Calculations on triclinic C$_{10}$H$_{10}$N$_{2}$S$_{6}$ (P$\bar{1}$, No. 2) with r²SCAN+SOC yield a valence spin splitting of 0.00 meV, a valence spin splitting coefficient α of 0.00 eV Å, a conduction spin splitting of 0.00 meV and a conduction spin splitting coefficient α of 0.00 eV Å. Calculations on orthorhombic HfCu$_{2}$Cs$_{2}$Te$_{4}$ (C222, No. 21) with r²SCAN+SOC yield a valence spin splitting of 13 meV, a valence spin splitting coefficient α of 0.15 eV Å, a conduction spin splitting of 0.00 meV and a conduction spin splitting coefficient α of 0.14 eV Å. With r²SCAN+SOC, we obtain for triclinic AlGaMgTe$_{3}$Se (P1, No. 1) a valence spin splitting of 21 meV, a valence spin splitting coefficient α of 0.28 eV Å, a conduction spin splitting of 0.00 meV and a conduction spin splitting coefficient α of 0.17 eV Å. With r²SCAN+SOC, we obtain for cubic SnRuZrMg (F$\bar{4}$3m, No. 216) a valence spin splitting of 0.00 meV and a conduction spin splitting of 0.00 meV. Calculations on C7H10Al3FNO12P3 (P-1) with r²SCAN+SOC yield a valence spin splitting of 0.00 meV, a valence spin splitting coefficient α of 0.00 eV Å, a conduction spin splitting of 0.00 meV and a conduction spin splitting coefficient α of 0.00 eV Å. Calculations on triclinic C$_{16}$H$_{22}$Cl$_{6}$F$_{2}$N$_{2}$Sn (P$\bar{1}$, No. 2) with r²SCAN+SOC yield a valence spin splitting of 0.00 meV, a valence spin splitting coefficient α of 0.00 eV Å, a conduction spin splitting of 0.00 meV and a conduction spin splitting coefficient α of 0.00 eV Å. With r²SCAN+SOC, we obtain for monoclinic UMg$_{2}$Tl$_{2}$S$_{6}$ (C2/m, No. 12) a valence spin splitting of 0.00 meV, a valence spin splitting coefficient α of 0.00 eV Å, a conduction spin splitting of 0.00 meV and a conduction spin splitting coefficient α of 0.00 eV Å. With r²SCAN+SOC, we obtain for rhombohedral CdRb$_{2}$Cs$_{2}$Sb$_{2}$ (R$\bar{3}$m, No. 166) a valence spin splitting of 0.00 meV, a valence spin splitting coefficient α of 0.00 eV Å, a conduction spin splitting of 0.00 meV and a conduction spin splitting coefficient α of 0.00 eV Å. Calculations on BaO₇Te₂Zn (Ama2, #40) with r²SCAN+SOC yield a valence spin splitting of 0.00 meV and a conduction spin splitting of 0.00 meV. Calculations on orthorhombic Y$_{6}$O$_{5}$F$_{8}$ (C222, No. 21) with r²SCAN+SOC yield a valence spin splitting of 0.00 meV and a conduction spin splitting of 0.00 meV. Calculations on orthorhombic Al$_{2}$Se$_{3}$ (Imm2, No. 44) with r²SCAN+SOC yield a valence spin splitting of 0.00 meV and a conduction spin splitting of 0.00 meV. Calculations on triclinic C$_{19}$H$_{14}$O$_{2}$S$_{3}$ (P$\bar{1}$, No. 2) with r²SCAN+SOC yield a valence spin splitting of 0.00 meV, a valence spin splitting coefficient α of 0.00 eV Å, a conduction spin splitting of 0.00 meV and a conduction spin splitting coefficient α of 0.00 eV Å.